compound  space group  system  method  result  experimental value
Mg4TiSiO8  F-43m  -  DFT (PBE)  computed energy gap 4.69 eV  -
CsCl-type cesium bromide  Pm$\bar{3}$m, no. 221  -  DFT (PBE)  computed energy gap 4.27 eV  band gap 7.3 eV (CsCl type, mostly low-temperature values)
hexagonal TiSiO$_{4}$ (titanium orthosilicate)  P6$_{3}$mc, no. 186  -  DFT (PBEsol)  CBM effective mass 2.76 m_e  -
tetragonal CaTi$_{3}$O$_{6}$  P4/mmm, no. 123  lattice fixed to that of BaTi$_{3}$O$_{6}$  DFT (PBEsol)  N(E) within ~0.2 eV of E$_{F}$ 0.446 states/eV per atom; degree of spin polarisation around E$_{F}$ 74.15 %; maximum site-projected spin moment 1.488 Bohr magnetons  -
tetragonal GaBP$_{2}$  P$\bar{4}$m2, no. 115  -  HSE06 hybrid DFT  computed minimum direct band gap 1.421 eV  -
rock salt scandium arsenide  -  -  DFT (PBE)  N(E) within ~0.2 eV of E$_{F}$ 0.136 states/eV per atom; polarization-averaged intraband plasma energy 2.896 eV; mean ρ$_{0}$ × λ over crystal directions 41.85 10⁻¹⁶ Ω m²  -
hexagonal WReS$_{4}$  P$\bar{6}$m2, no. 187  -  PBE+D3(BJ)  formation energy per atom -0.67 eV per atom  -
monoclinic Ga$_{3}$AlN$_{4}$  Pm, no. 6  (001) in-plane biaxial strain of +1%  GFN1-xTB (tight binding)  mean atomic volume 13.0 Å3/atom  -